DFT results

crystal	symmetry	theory	result
orthorhombic AmAgBaSe₃	Cmcm	r²SCAN+rVV10	net magnetization 0.43 T; spin polarisation at the Fermi level 100 %
tetragonal Ru₂ZrSc₃	P4/mmm	r2SCAN meta-GGA	CIE 1976 lightness 76; colour parameter a* 2; b* value 4; colour coordinate C* (CIELAB) 5
tetragonal AuLi₂PS₄	I4̄	r2SCAN meta-GGA	hole effective mass in the ab plane 1.0 m_0; effective hole mass along the crystallographic c axis 2.4 m_0
monoclinic AuMgBiTe₃	P2₁/m	r²SCAN+rVV10	cell volume per atom 29.4 A^3/atom
CsTlCuCl4	P21/m	HSE06 hybrid DFT	theoretical band gap 2.00 eV
tetragonal Ga₄RhCo₂	I4/mmm	r2SCAN meta-GGA	free-carrier plasma frequency 4.73 eV; r.m.s. Fermi speed 5.73 ×10⁵ m/s; interconnect figure of merit ρλ 13.6 ×10⁻¹⁶ Ω m²; lowest plasma frequency ωp 4.10 eV; largest principal plasma frequency 5.02 eV; product of resistivity and electron mean free path along the most favourable axis 12.0 ×10⁻¹⁶ Ω m²
orthorhombic Ir₂RhFe₃	Cmmm	r²SCAN+SOC	MAE per unit volume 1.47 MJ/m³; E_MAE 0.24 meV per magnetic atom
Ba3SrGe2O8	P-3m1	r²SCAN+SOC	band gap Eg including spin-orbit coupling (r2SCAN) 4.89 eV